Simulation summary

| compound | system | method | remark | result |
|---|---|---|---|---|
| isolated Sr atom on substrate-free 1H-WS2 single layer with a same-side S vacancy pair on nearest-neighbour sites of the upper face | - | RPBE on r2SCAN+rVV10 geometries | the same calculation in r2SCAN+rVV10 missed its lab check | binding energy (at its deepest site, against the free atom, positive if bound) 2.94 eV; energy relative to the free atom (at the transition state for passing through) 6.66 eV; energy relative to an adatom on the pristine sheet (at its deepest site) -2.70 eV; energy relative to an adatom on the pristine sheet (at the transition state for passing through) 6.89 eV |
| the reaction SiH3CH3* → SiH2CH3* + H* on Si-terminated Mo3Si(110) precovered with 8.9 Cl per nm² | 1.35 nm² cell | harmonic transition-state theory on rev-vdW-DF2 | this method missed its lab check on clean surfaces' barriers; the layer rearranges into a higher form than its reference, and a lower one may exist; only an estimate, as no saddle converged | log10 of the forward rate constant in s⁻¹ (200 °C) 0.3; log10 of the forward rate constant in s⁻¹ (300 °C) 2.0; log10 of the forward rate constant in s⁻¹ (400 °C) 3.3; log10 of the backward rate constant in s⁻¹ (300 °C, per site at unit coverages) 8.6; log10 of the reaction probability per collision from the gas (300 °C, if the layer doesn't block it) -11.1 |